{"compound": "Co-åkermanite (Ca2CoSi2O7)", "system": "In substituting for Co, sublattice concentration 1/4", "method": "PBEsol+DMFT", "largest lasting moment of a d shell in the paramagnet [μB]": 2.872, "largest instantaneous moment of a d shell [μB]": 2.894}
{"compound": "tetragonal IrO2", "space_group": "P42/mnm, tetragonal", "system": "neutral Ir vacancy, calculated in a cell of 24 atoms", "method": "PBEsol", "density of states within about 0.4 eV of the Fermi level [states/eV per atom]": 0.546}
{"compound": "Na2H6PtO6", "space_group": "P-3", "system": "sheet, 2 layers", "method": "TASK", "calculated smallest direct gap [eV]": 3.714}
{"compound": "NiAu2", "system": "(001) film, about 13 Å thick", "method": "LDA", "net magnetic moment [μB per atom]": 0.08}
{"compound": "tetragonal V2Co", "space_group": "I4/mcm, tetragonal", "method": "PET-OMat-S (machine-learned potential)", "formation energy [eV per atom]": -0.10}
{"compound": "ReSeTe", "system": "S substituting for Se (site 1 of 2) in a sheet, sublattice concentration 1/12", "method": "SCAN+rVV10", "remark": "doubtful", "electron affinity [eV]": 3.84}
{"compound": "monoclinic Pd2Ag5", "space_group": "C2/m, monoclinic", "system": "neutral Pd vacancy, calculated in a cell of 28 atoms", "method": "r2SCAN", "density of states within about 0.4 eV of the Fermi level [states/eV per atom]": 0.262}
{"compound": "monoclinic Hf5Nb3In4", "space_group": "Cm, monoclinic", "method": "PBEsol", "remark": "doubtful: it relaxed to a cell whose proportions differ from the given one's by over 8%", "calculated band gap [eV]": 0.00}